* Cu<sub>3</sub>Zr<sub>2</sub>Sc (space group P4/mmm): DFT (r2SCAN) Sc 3d partial density of states at the Fermi level per eV per Sc atom 0.79, Zr 4d partial density of states at the Fermi level per eV per Zr atom 0.88, Cu 3d partial density of states at the Fermi level per eV per Cu atom 0.12
* YPt2Ge (space group Pnma): DFT (r2SCAN) yttrium 4d occupation number per atom 2.0, mean energy of the filled yttrium 4d states measured from the Fermi level -3.19 eV, platinum 5d occupation number per atom 9.0, mean energy of the filled platinum 5d states measured from the Fermi level -3.70 eV, germanium 4s occupation number per atom 1.4, mean energy of the filled germanium 4s states measured from the Fermi level -9.90 eV
* IrGd<sub>2</sub>Ba<sub>3</sub>O<sub>9</sub> (space group P-3m1): DFT (r2SCAN) Gd-site μ<sub>spin</sub> magnitude (incl. SOC) 6.75 μ_B, Ir-site μ<sub>spin</sub> magnitude (incl. SOC) 1.10 μ_B, total spin magnetic moment with spin-orbit coupling 11.10 μB per formula unit
* WTi<sub>2</sub>P<sub>2</sub> (space group P4/mbm): DFT (r2SCAN) average net Bader charge per Ti atom 1.39 e, average net Bader charge per W atom 0.08 e, average net Bader charge per P atom -1.43 e
* Ni<sub>4</sub>Ti<sub>2</sub>ZrAs<sub>4</sub> (space group Pm): DFT (r2SCAN) arsenic 4s occupation number per atom 1.6, mean energy of the filled arsenic 4s states measured from the Fermi level -12.29 eV, arsenic 4p occupation number per atom 3.9, mean energy of the filled arsenic 4p states measured from the Fermi level -4.50 eV
* MgNbZn6 (space group P4/mmm): DFT (r2SCAN) calculated bandgap energy 0.00 eV
* Ir<sub>2</sub>MoMg (space group P4/mmm): DFT (r2SCAN) first-neighbor distance r(Mo–Ir) 2.69 angstrom, first-neighbor distance r(Mg–Ir) 2.75 angstrom
* AlAu<sub>2</sub>Mg (space group P4/mmm): DFT (r2SCAN) bandwidth of hyperbolic dispersion 0.00 eV, mean imaginary dielectric constant ε₂ due to interband transitions at wavelengths of 800 to 2500 nm 34
* RuSnSr<sub>4</sub>O<sub>8</sub> (space group P4/mmm): DFT (r2SCAN) plasma frequency ω<sub>p</sub> 1.71 eV, rms electron group velocity at E<sub>F</sub> 3.05 ×10⁵ m/s, λ × ρ<sub>0</sub> 59.1 ×10⁻¹⁶ Ω m², ħω_p,min 0.02 eV, highest plasma frequency ω<sub>p</sub> in any direction 2.09 eV, figure of merit ρλ along the optimal transport axis 39.4 ×10⁻¹⁶ Ω m²
* Ce5Y3N8 (space group R-3m): DFT (r2SCAN) nitrogen 2p occupation number per atom 4.0, mean energy of the filled nitrogen 2p states measured from the Fermi level -2.96 eV
* NiFe<sub>3</sub>Nb<sub>2</sub> (space group P6<sub>3</sub>/mmc): DFT (r2SCAN) Nb 4d partial density of states at the Fermi level per eV per Nb atom 1.09, Fe 3d partial density of states at the Fermi level per eV per Fe atom 0.65, Ni 3d partial density of states at the Fermi level per eV per Ni atom 0.95
* Mn<sub>4</sub>ZrSi<sub>2</sub> (space group P4<sub>2</sub>/mnm): DFT (r2SCAN) Mn NQCC (absolute value) 23.0 MHz, maximum manganese nuclear quadrupole resonance (NQR) frequency 6.83 MHz, main component V<sub>zz</sub> of the EFG tensor at Si 1.84 ×10²¹ V/m², quadrupole asymmetry parameter for silicon 0.71
* MnZn<sub>2</sub>Tl<sub>3</sub>F<sub>9</sub> (space group P-3m1): r²SCAN+U mean combined spin moment of each Mn atom and the polarization it induces 5 μ_B
* K4Ni3O6 (space group P1): r²SCAN+U maximum sphere-projected spin moment 0.79 μ_B
* FeTl<sub>2</sub>CsF<sub>6</sub> (space group P2<sub>1</sub>/c): r²SCAN+U main component V<sub>zz</sub> of the EFG tensor at Fe 1.55 ×10²¹ V/m², quadrupole asymmetry parameter for iron 0.37
* SrSi<sub>7</sub>P<sub>10</sub> (space group P1): DFT (r2SCAN) bandgap pressure coefficient α<sub>P</sub> -56.3 meV/GPa, calculated ∂E<sub>g</sub>/∂(ln V) 3.27 eV, calculated volume deformation potential of the minimum direct band gap 3.49 eV, hydrostatic bulk modulus 58.1 GPa